Simulation summary

compound; case; functional; lowest Hirshfeld group spin population among the N(CH3)2 ligands; highest Hirshfeld fragment spin population among the dimethylamido ligands
gaseous Ti(GeH3)(NMe2)3⁻; doublet, anion of: tris(dimethylamido)(germyl)titanium; ωB97X-D3(BJ); 0.02; 0.03